When TiMoN in I41md is calculated with PBEsol, the elastic constant C33 is 171.5 GPa and the elastic constant C44 is 91.43 GPa. We ran PBE on Nb2WCrN2 in P4mm and found that its elastic constant C33 is 510.6 GPa, its elastic constant C44 is 131.1 GPa, its Poisson's ratio (Hill average) is 0.261, its longitudinal speed of sound in a polycrystal is 7.026 km/s, its transverse speed of sound in a polycrystal is 3.995 km/s and its elastic Debye temperature is 579.1 K. We ran PBEsol on MgAu2TiGe2 in R3m and found that its elastic constant C33 is 177.6 GPa and its elastic constant C44 is 35.66 GPa. We ran PBEsol on HfSnSiGeO8 in I-4m2 and found that its elastic constant C33 is 438.6 GPa, its elastic constant C44 is 82.77 GPa, its highest zone-centre vibration of the computed cell is 968.5 cm⁻¹, its energy of mixing from HfSnSi2O8 and HfSnGe2O8 in the I-4m2 structure is 2.402 meV/atom, its Poisson's ratio (Hill average) is 0.314 and its longitudinal speed of sound in a polycrystal is 7.107 km/s.